DFT results

We ran PBEsol against the same mixture relaxed again on NaLi6Au5 in Immm (compare: mixture) and found that its formation energy with respect to competing phases (PBEsol) is 23 meV per atom.
When NaCaSiO3(OH) in P21 is calculated with r2SCAN, the ΔE_f is -2.6 eV/atom.
When Ba5BiIr4O18 in P1 is calculated with r2SCAN, the ΔE_f is -1.7 eV/atom.
We ran r2SCAN+rVV10 on Ga3AsTeSe2 in Cm and found that its calculated smallest direct band-gap energy E_g,dir is 0.45 eV.
We ran r2SCAN+rVV10 on BaTi(AsO4)2 in C2/m and found that its G is 42 GPa and its E is 103 GPa.
We ran HSE06 on Bi16O16(SO3)7(SeO3) in P1 and found that its net spin moment is 0.0 μB/atom.
When Rh5PbSb3 in Cmcm is calculated with r2SCAN, the G is 32 GPa and the E is 88 GPa.
As measured, Y2SiO5 (monoclinic C2/c) has a density of 4.44 g/cm³ (single crystal). We ran HSE06 on Y2SiO5 in C2/c and found that its calculated smallest direct band-gap energy E_g,dir is 6.25 eV, its calculated density is 4.19 g/cm3 and its energy above the lowest-energy combination of other phases is 27 meV per atom.
When Y2AlGe in Amm2 is calculated with r2SCAN, the calculated density is 4.84 g/cm3, the energy above the lowest-energy combination of other phases is 19 meV per atom, the E_coh per atom is 4.73 eV/atom and the electronic DOS g(E_F) is 0.34 per eV per atom.
We ran r2SCAN on a LaRu4B4(130) slab in P42/n (remark: on (130), next to La and Ru) and found that its E_ads(dissociated H2O, adjacent fragments, r2SCAN) is -2.53 eV.
When a Mg2ZnAs2(010) slab in Ibca is calculated with r2SCAN+rVV10, the surface energy is 1.1 J m-2.
When a GdNiO3(112) slab in Pnma (slab: large) is calculated with r2SCAN, the adsorption energy of H2O calculated with the r²SCAN functional is -0.91 eV, the adsorption energy of NH3 calculated with the r²SCAN functional is -1.18 eV and the E_ads(H2O) − E_ads(NH3) (r2SCAN) is 0.274 eV.